beta-Sn in I4$_1$/amd, (100) surface plane, 14.8 Å film by DFT-PBE (remark: doubtful: the k-mesh, or the interpolation on it, may be too coarse) → density of electronic states g(E) within roughly 0.2 eV on either side of the Fermi level 0.579 states/eV per atom
RhCo in P$\bar{6}$m2 by DFT-PBEsol (remark: without LO-TO splitting) → highest-frequency Γ mode without LO–TO splitting 280 cm^-1
PtSeTe, freestanding sheet by DFT-PBEsol (remark: doubtful) → valence band maximum below the vacuum level 5.62 eV
PdNiBi$_2$ in P$\bar{3}$m1, (11$\bar{2}$0) surface plane, 8.5 Å film by DFT-PBEsol → electron work function 4.40 eV
ordered NaCl$_{0.5}$Br$_{0.5}$ in R$\bar{3}$m, neutral Na vacancy (VNa), 28-atom cell, from the pure elements by DFT (LDA) → E$_{form}$ 4.52 eV
ordered In$_{0.2}$Al$_{0.8}$Sb in Cm, neutral Al vacancy (VAl) (site 4 of 4), 30-atom cell, from the pure elements by DFT-PBEsol → E$_{form}$ 1.83 eV
monoclinic MoTe$_2$, freestanding sheet, 2 layers by PBE+D3(BJ) → cleaving energy 0.61 J m⁻²
zinc-blende AlAs in F$\bar{4}$3m, (110) surface plane, 4.1 Å film by PBEsol+D3 → EA 3.68 eV; vs experiment: AlAs (F-43m): electron affinity = 3.5 eV (300 K)
tetragonal SnO by DFT (r2SCAN) (remark: doubtful: it includes the strain energy of another functional's geometry) → heat of formation -1.36 eV atom⁻¹; vs experiment: formation enthalpy = -285.8 kJ/mol (298 K)
MgZnGe$_2$O$_6$ in C2/c by MACE-MPA-0 (machine-learned potential) → K$_0$ 68 GPa
Ga6SeS5, Zn substituting for Ga (site 3 of 6) in a sheet, 1 in 18 by DFT (LDA) (remark: doubtful) → total magnetization of the cell 0.500 Bohr magnetons, maximum local spin moment 0.055 Bohr magnetons
monoclinic NaOH, (010) surface plane, 5.1 Å film by DFT (r2SCAN) → film thickness t from the outermost nuclear positions 4.558 Å, minimum interatomic distance 0.960 Å